{"formula": "cyclo[CCH(O)CH2CH2CCHCH2CH2]_ads → cyclo[CCH(O)CH2CH2CCHCH2CH]_ads + H_ads at the rhodium (111) surface", "xc": "r2SCAN+rVV10//rev-vdW-DF2", "remark": "the same calculation in rev-vdW-DF2 missed its lab check; the slab's lower magnetic state isn't used", "activation barrier from the adsorbed reactant [eV]": 0.28}